| Crystal | Symmetry | System | Functional | Remark | Result |
|---|---|---|---|---|---|
| c-diindium trioxide | - | Zn_In-Al_In complex, charge -1, on the In site with 6 O at 2.18 Å and the In site with 6 O at 2.13 to 2.23 Å, atom: Zn with 6 O at 2.06 to 2.35 Å, part of the defect | HSE06 ΔSCF on r2SCAN geometries | such values missed their lab check, which had only other elements | core-level Zn 2p binding-energy shift (relative to Zn on In's site at charge -1) 0.16 eV |
| clean Ru(0001) | - | band of the antisymmetric Si-C stretch of CH3 bonded to Ru and Si (one mode per cell) at the reacting site after the step SiHMe3 → SiMe3* + H*, 1.0 nm² per periodic cell | DFT-PBEsol | such values missed their lab check in r2SCAN+rVV10; the product may have lower forms | harmonic wavenumber 603 cm-1 |
| a-InGaO (In:Ga = 2:1) | - | In atom (bonded to 5 O; to 6 O without the defect; 2.28 Å from the defect) at an O vacancy (charge +2; the missing O was bonded to 2 In and 1 Ga; nearest metals Ga at 2.1 Å, In at 2.3 Å, In at 2.4 Å, In at 3.4 Å and In at 3.6 Å) | DFT-r2SCAN | not checked against measurements; a learned potential made the glass; without the cell's charged background, about 0.2 eV higher per unit of positive charge; with the core hole its sign may differ | initial-state In 1s binding-energy shift (relative to its element's mean in the defect-free film) 0.06 eV; initial-state In 1s binding-energy shift (relative to the same atom without the defect) -0.14 eV |
| bare Ta(110) | - | C atom (bonded to 3 H and C) of intact adsorbed EtOH, coverage 0.81 per nm² | r2SCAN+rVV10 | at best metastable, as a reacted form is lower | bond length C-H 1.09 Å; bond length C-C 1.50 Å; height above the adsorbate-free surface's top heavy atom 4.0 Å |
| fluorinated α-Al₂O₃(0001) with 10.2 F/nm² | - | reaction Al(NMe2)2* + F* + HNMe2(g) → Al(NMe2)3* + HF(g) at a top Al atom (originally bonded to 3 F and 3 O), 1.37 nm² cell of a rebuilt version of the surface | HSE06-D3(BJ)//r2SCAN+rVV10 | not checked against measurements; a state may be metastable; the surface has many rebuilt forms, and lower ones may exist | reaction energy of the ligand's uptake 1.55 eV |
| a 4-atom In cluster on bare β-Si3N4(0001) | - | lowest form found, unreacted with the surface | r2SCAN+rVV10 | this method missed its lab check; the surface is metastable, as it has a lower form | binding energy per atom against isolated adatoms (positive if bound) 0.20 eV; energy to detach one atom as an isolated adatom 0.59 eV; binding energy per atom against free atoms (positive if bound) 3.30 eV; energy to split into adsorbed clusters of 2 and 2 atoms -0.51 eV |
| ordered AlSb₀.₇₅As₀.₂₅ | P4̄3m | point defect Mgᵢ, ordered compound, μ_i set to the pure elements | DFT-HSE06 | a lower state may be missing; the guest may have taken a host atom's site; not checked against measurements | formation energy with Fermi level at valence band top (charge 0) 1.15 eV |
| an extra Hf atom in amorphous Ni55W45 | - | relaxed from the largest voids, mean over sites | RPBE on r2SCAN geometries | not checked against measurements; a learned potential made the glass | solution energy (against bulk Hf) -0.34 eV; solution energy at the easiest hop's saddle (against bulk Hf) 2.26 eV |
| In diffusion along the coincident-site Ru(0001)/TiN(111) heterointerface (Ti-terminated TiN) | - | lattices matched 16:13 by surface cells, in-plane rotation 13.9°, TiN lattice strained to fit by 0.3% and 0.3% | DFT-PBEsol | the same calculation in r2SCAN missed its lab check; an idealized interface | energy of the substitutional In above the most stable state of In there 0.00 eV; energy of the pair of substitutional In and a vacancy on Ru sites above the most stable state of In there 1.46 eV |
| tungstenite (tungsten(IV) sulfide) | P6₃/mmc | v_S-Ta_W complex, 2H polytype, at the measured lattice, charge -1, atom: S with 2 W at 2.38 Å and 1 Ta at 2.41 Å, 2.4 Å from the defect | r2SCAN ΔSCF | such values missed their lab check, which had only other elements | core-level S 2p binding-energy shift (relative to the perfect crystal) -0.82 eV; initial-state part of the S 2p shift (relative to the perfect crystal) -0.86 eV; final-state (screening) part of the S 2p shift (relative to the perfect crystal) 0.04 eV |
| otherwise H-covered Si(110) | - | band of the symmetric Sn-H stretch of SnH3 bonded to Si (one mode per cell) at the reacting site after the step SnH4(g) → SnH3* + H* (at two bonded surface atoms (bare Si and bare Si)), 1.3 nm² cell | DFT-PBEsol | not checked against measurements; the product may have lower forms; rough, from few k-points | infrared intensity (per cell, summed over both in-plane directions) 1.5 km/mol |
| amorphous 3:2:1 indium-gallium-zinc oxide | - | O atom (bonded to 1 In, 1 Ga and 1 Zn; to 1 In, 1 Ga and 2 Zn without the defect; 2.74 Å from the defect) at an O vacancy (charge +2; the missing O was bonded to 3 In; nearest metals In at 2.0 Å, In at 2.3 Å, In at 2.4 Å, Ga at 3.1 Å and Ga at 3.4 Å) | HSE06 on r2SCAN geometries | such values missed their lab check; a learned potential made the glass | quadrupole coupling C_Q of ¹⁷O 5.41 MHz |
| aqueous species Ge(C₂H₅NO₂)(OH)(H₂O)⁺ | - | trigonal pyramidal, singlet, ligand bound by 1 carboxyl O, protonated at amine N; ligand, in any protonation state: glycinate | B3LYP-D4/C-PCM with no outer waters | - | highest harmonic wavenumber 3774 cm-1 |
| rhombohedral perovskite lanthanum aluminium oxide | - | point defect P_La | r2SCAN with HSE06 band edges | r2SCAN misplaces the host's 4f levels; the host's gap may be too narrow | transition level above valence band (+2/0) 2.23 eV; transition level below conduction band (+2/0) 3.09 eV |
| nickel disilicide | Fm3̄m | molybdenum diffusing by the vacancy mechanism, Ni-substitutional, in a pair with V_Ni, rich limits at Δμ_i = 0 or zero vacancy formation energy, whichever is reached first, without other compounds | PBEsol on r2SCAN geometries | the same calculation in r2SCAN missed its lab check; an upper bound; diffusion in real samples may be far faster | activation energy of diffusion with equilibrium vacancies (Ni-rich) 5.24 eV; activation energy of diffusion with equilibrium vacancies (Si-rich) 3.88 eV |
| a Ge vacancy near the interface of pseudomorphic Si on Si0.75Ge0.25(001) | - | 2.1 Å into the Si0.75Ge0.25 from interface 1, at a site bonded to 4 Si | DFT-HSE06 | one site in one model; a nearby site is lower; a lower state of another sort isn't counted; this method missed its lab check | vertical level above valence band of Si0.75Ge0.25 (charge +1 to 0) 0.13 eV; relaxation energy after the vertical transition (charge +1 to 0) 0.10 eV; mass-weighted displacement ΔQ between the charge states (+1/0) 5.4 amu^½ Å |
| clean ZrN(100) surface | - | ordered monolayer of the carboxylic acid C7H6O2 (R-COOH → RCOO* + ½ H2, R = phenyl) | rev-vdW-DF2 | not checked against measurements; a small difference, which magnifies errors | reaction energy per added molecule (on going from 3.18 to 3.82 per nm², negative if favourable) -3.7 eV; reaction energy per added molecule (on going from 3.82 to 4.77 per nm², negative if favourable) -3.5 eV |
| Co(CH2CHCH2)(CO)3 adsorbed on Co/Si-terminated CoSi(100) precovered with 2.6 N(CH3)2 per nm² | - | 1.56 nm² cell | rev-vdW-DF2 | an adsorbed state may be short-lived | shortest bond from adsorbate Co to surface Si 2.42 Å; shortest bond from adsorbate Co to surface Co 2.65 Å; shortest bond from adsorbate C to surface Co 1.80 Å; shortest bond from adsorbate C to surface Si 2.05 Å; shortest bond from adsorbate O to surface Co 2.08 Å; longest Co-C bond length within the adsorbate 2.16 Å |
| clean W(110) | - | ordered monolayer of the phosphonic acid C6H2F5O3P (R-PO(OH)2 → RPO3H* + ½ H2, R = pentafluorophenyl), packing density 3.54 molecules/nm², 2 per supercell | r2SCAN+rVV10 on rev-vdW-DF2 geometries | not checked against measurements | reaction energy per molecule (from the uncoated surface and the gas, negative if favourable) -3.22 eV; work function of the uncoated surface 5.02 eV |
| shorted capacitor of wurtzite Al0.67Sc0.33N (0001) on Mo(110) and under Ru(0001) | - | 8 cation planes thick, ordered alloy with zigzag chains of the rarer cation, bcc Mo and hcp Ru strained to fit the film, abrupt single-domain model, polarized away from the top interface, at the interface that the polarization points toward | r2SCAN+rVV10 | not checked against measurements | areal density of contacts from the film's Sc to the electrode's Mo 18.1 per nm²; shortest length of contacts from the film's Sc to the electrode's Mo 2.79 Å; mean length of contacts from the film's Sc to the electrode's Mo 3.50 Å |
| ordered Ga₀.₂₅Al₀.₇₅P | P4̄3m | point defect Feᵢ, ordered phase of the alloy | r2SCAN with HSE06 band edges | a lower state may be missing; a charge may not be stable | highest stable charge 3 e |
| aluminium nitride | - | Zr_Al-O_N complex, charge -2, atom: Al with 1 O at 1.86 Å and 3 N at 1.93 to 1.97 Å, 1.9 Å from the defect | r2SCAN ΔSCF | such values missed their lab check, which had only other elements | core-level Al 2p binding-energy shift (relative to the perfect crystal) -1.32 eV; initial-state part of the Al 2p shift (relative to the perfect crystal) -0.85 eV; final-state (screening) part of the Al 2p shift (relative to the perfect crystal) -0.47 eV |
| a bilayer of GaSe-type GaInSe2 (Se-In-Ga-Se from the bottom) on GaSe-type GaInSe2 (Se-Ga-In-Se from the bottom) in AbbA BccB stacking | - | sites lettered from the bottom, anions in capitals | DFT (LDA) | not checked against measurements | interlayer spacing between the facing atomic planes 2.953 Å; electrostatic potential step (vacuum above minus below) -16.3 mV; interlayer shear mode of rigid layers 13.3 cm-1; interlayer breathing mode of rigid layers 24.7 cm-1; mean electrostatic potential at the upper layer's atoms minus the lower's -17.8 mV |
| hydroxylated h-La₂O₃(0001) with 10.0 OH nm⁻² | - | C atom (in C2H5Al; bonded to 2 H, C and Al) of the adsorbed product of the step O-H* + O-AlEt2* → (O)2AlEt* + C2H6 (earlier: AlEt3 monomer binds at O-H and loses Et as C2H6), coverage = 0.83/nm2 | r2SCAN+rVV10 | one of several forms of this termination; the surface is metastable, as it has a lower form; the product may have lower forms | bond length C-H 1.10 Å; bond length C-C 1.54 Å; bond length C-Al 1.97 Å; height above the adsorbate-free surface's top heavy atom 2.3 Å |